At the r²SCAN+rVV10 level, the reaction O-H* + O-ZrCl3* → (O)2ZrCl2* + HCl (later ligand exchange; following O-H* + ZrCl4 → O-ZrCl3* + HCl; the grafted Zr is bonded to one O and one OH of the surface) on amorphous InGaZnO4 with 6.9 OH per nm² (1.16 nm² cell) (remark: one patch of a glass that a learned potential made) shows a zero-point correction to the reaction energy (to the separated products) of -0.15 eV. At the r²SCAN+rVV10 level, the etch step (*O)3Si(CH3) + HF(g) + H2O(g) → (*O)3SiF + CH4(g) + H2O(g) (HF replacing CH3, with H2O as the proton's relay) on amorphous SiO<sub>2</sub> slab with 4.1 Si-bound CH<sub>3</sub> groups per nm² of surface (Si site, reactant r(Si-O) = 1.61, 1.64, 1.66 Å and r(Si-C) = 1.84 Å, rupture of the 1.84 Å bond, A<sub>cell</sub> = 1.45 nm²) (remark: may include the release of crowding strain; one patch of a glass that a learned potential made; one site of one small amorphous model) shows a zero-point correction to the reaction energy (from the separated reactants to the separated products) of 0.04 eV. At the r²SCAN+rVV10 level, the etch step (*Ge)2(*GeCl)GeCl → (*Ge)2GeCl2 + *Ge (Cl moving from its neighbour; once the site has reacted with 1 Cl2) on bare Ge(100), with buckled dimers (p(2×2)) (1.28 nm² cell) (remark: other bonds change too; the product isn't quite the equation's) shows a zero-point correction to the reaction energy of -0.01 eV. According to r²SCAN+rVV10, the etch step Cl2(g) → 2 Cl (each on 3 Cu) (Cl2 breaking its Cl-Cl bond) on uncovered Cu(111) surface (0.88 nm² supercell) has a zero-point correction to the reaction energy (from the separated reactants to the product) of 0.02 eV. At the r²SCAN+rVV10 level, the reaction Si-Si + HF → Si-F + H-Si of one molecule with one Si-Si bond in a-Si:H supercell of composition H<sub>12</sub>Si<sub>108</sub> (hydrogen atomic fraction 10%) (at one representative 2.36 Å bond, attacked Si coordinated to 4 Si, leaving Si coordinated to 4 Si at 88°, 102° and 111° to that bond) (remark: a learned potential made the glass; other bonds change too; some cells of the glass have a lower form) shows a zero-point correction to the reaction energy (from the free gas and the empty glass) of -0.01 eV. At the r²SCAN+rVV10 level, the reaction Mg(C5H5)2(g) + NH2* → NH(MgC5H5)* + C5H6(g) (exchange with a surface group; the two bonds swap partners) at a surface In atom on InN (10-10) surface, otherwise clean (neighbouring N site occupied by H, cell area 1.61 nm²) (remark: the surface rearranged as it relaxed) shows a zero-point correction to the reaction energy (from the separated reactants to the separated products) of -0.06 eV. At the r²SCAN+rVV10 level, the reaction O-H* + O-Hf(NMe2)3* → (O)2Hf(NMe2)2* + HNMe2 (later ligand exchange; following O-H* + Hf(NMe2)4 → O-Hf(NMe2)3* + HNMe2; the grafted Hf is bonded to two O of the surface) on hydroxylated m-ZrO<sub>2</sub>(-111), OH_br density = 4.5 nm⁻² (br = bridging) (1.33 nm² supercell) (remark: may be largely strain) shows a zero-point correction to the reaction energy (to the separated products) of 0.05 eV. According to r²SCAN+rVV10, the reaction Cl* + H* → HCl(g) (recombinative desorption) at two top atoms that surface each other across a trough (Ge-Cl and Ge-H) on otherwise H-saturated Si(110) (1.25 nm² supercell) has a zero-point correction to the reaction energy (to the separated products) of -0.07 eV.